Calculated properties

Calculations on cubic perovskite CsCdF3 (Pm-3m) (-2.4% biaxial strain in the (001) plane, other dimensions held) with DFT-PBEsol yield an energy relative to the unstrained cell of 11.17 meV/atom and a mean in-plane stress, positive in tension of -4.372 GPa.